MnCoNi2 intermetallic (Pmmm) / PET-OMat-S (machine-learned potential) / formation energy from the elements -0.02 eV atom⁻¹
indium copper oxide InCu3O2 (Pmma) / r2SCAN (remark: doubtful) / formation energy from the elements -0.48 eV atom⁻¹
B2AsSb (P-4m2) / PBE+D4 / formation energy from the elements 0.24 eV atom⁻¹
Cu2FeSn (Amm2) / PBE / formation energy from the elements 0.10 eV atom⁻¹